Computed values

clean Rh(111), W atom (in Cl5W; bonded to 5 Cl, and to 3 Rh of the surface) of reacted WCl6 (split into Cl5W (on Rh) and Cl (on Rh)), coverage 1.01 per nm² by r2SCAN+rVV10 (remark: other products may be lower) → shortest bond length W-Cl 2.34 Å, longest bond length W-Cl 2.60 Å, shortest bond length W-Rh (to the surface) 2.41 Å, longest bond length W-Rh (to the surface) 2.70 Å, height above the adsorbate-free surface's top heavy atom 2.1 Å
clean Mo(110), W atom (in Cl3W; bonded to 3 Cl, and to 3 Mo of the surface) of the adsorbed product of the step WCl4* → WCl3* + Cl* (earlier: WCl5 dissociates at its bond to Cl), coverage 0.89 per nm² by r2SCAN+rVV10 (remark: the product may have lower forms) → shortest bond length W-Cl 2.44 Å, longest bond length W-Cl 2.68 Å, shortest bond length W-Mo (to the surface) 2.44 Å, longest bond length W-Mo (to the surface) 2.64 Å, height above the adsorbate-free surface's top heavy atom 1.9 Å
clean Ru(0001), W atom (bonded to 5 Cl, and to 3 Ru of the surface) of intact adsorbed WCl5, coverage 0.99 per nm² by r2SCAN+rVV10 (remark: at best metastable, as a reacted form is lower) → shortest bond length W-Cl 2.34 Å, longest bond length W-Cl 2.56 Å, shortest bond length W-Ru (to the surface) 2.47 Å, longest bond length W-Ru (to the surface) 2.86 Å, height above the adsorbate-free surface's top heavy atom 2.2 Å